At the r2SCAN level, wolframite-type ScNbO4 (space group P2/c) shows a lattice parameter along the a axis of 4.821 Å, a unit cell dimension b of 5.688 Å and a lattice parameter c of 5.093 Å.

At the PBEsol level, Mn substituting for Al (next to 1 C and 3 N) in Al8C3N4 (space group R-3m) (1 in 24) shows a substitution energy of 2.8 eV.

At the PBEsol level, W substituting for Ga in wurtzite GaAs (space group P63mc) (1 in 24) (remark: doubtful: the moment doesn't fit the electron count, so bands are partly filled on this k-mesh) shows a M_tot per cell of 1.247 μ_B and a highest spin magnetic moment among all atomic sites of 0.670 μ_B.

At the LDA level, Cu2CdSiS4 (space group I-42m, no. 121) (remark: without LO-TO splitting) shows a highest optical phonon frequency at Γ of 512 cm⁻¹.

According to HSE06, a neutral V_In center in Mg2Ni3In (space group P63/mmc, no. 194) (36-site supercell, all Δμ = 0 relative to the elemental phases) (remark: doubtful: it includes the strain energy of another functional's geometry) has a formation energy of 2.0 eV.

According to HSE06, an As_Li center in trigonal lithium niobate (1/8 substitution) (remark: doubtful: the moment doesn't fit the electron count, so bands are partly filled on this k-mesh) has a calculated largest gap near EF of 3.068 eV, a calculated gap between the highest occupied and lowest unoccupied levels of 0.000 eV, a M_tot per cell of 0.750 μ_B and a highest spin magnetic moment among all atomic sites of 0.167 μ_B. In the lab, undoped LiNbO3 (R3c) shows an optical gap of 3.78 eV (single crystal, indirect, non-reduced crystal, optical absorption).

At the WC level, Ti2MoCu (space group P4/mmm, no. 123) shows a density of states N(E) averaged over approximately EF ± 0.4 eV of 0.977 states/eV per atom.

According to HSE06, a neutral V_Mg center in RbMgAuTe2 (space group C2/m, no. 12) (periodic cell with 30 atoms) has a calculated gap between the highest occupied and lowest unoccupied levels of 1.548 eV.

At the PET-OMAD-S (machine-learned potential) level, TiTaSn (space group I4/mmm, no. 139) shows a formation energy from the elements of -0.3 eV/atom.

According to OFR2, a neutral Pd vacancy (site 3 of 5) in CrPd14Te (space group P4/mmm) (32-atom cell) has a density of states N(E) averaged over approximately EF ± 0.4 eV of 1.354 states/eV per atom, a spin polarization P close to the Fermi level of -1.31 % and a highest spin magnetic moment among all atomic sites of 0.722 μ_B.

According to PET-OMat-S (machine-learned potential), a Se_Te center (next to 4 Cd) in MgCd5S4Te2 (space group P3m1, no. 156) (1/8 substitution) has a substitution energy of -0.5 eV.

At the PET-MAD-S 1.6 (machine-learned potential) level, Au3CuGa2 (space group Pmmn, no. 59) shows a volume of 16 Å³ per atom.

According to LDA, Pb substituting for Sn in CaSnS2 (space group P4/nmm) (1 in 8) (remark: doubtful: it includes the strain energy of another functional's geometry) has a substitution energy of -0.2 eV.

According to HSE06, a Sb_Pt center in B20 PtAl (1/16 substitution) has a substitution energy of 4.8 eV.

At the HISS level, the (001) surface of CoVO4 (space group C2/m) (5.9 Å film) shows a highest spin magnetic moment among all atomic sites of 1.873 μ_B.

According to r²SCAN+D4, S substituting for Br in Cs4Cl3Br (space group Pm-3m) (1 in 4) has a calculated largest gap near EF of 4.099 eV and a calculated gap between the highest occupied and lowest unoccupied levels of 0.000 eV.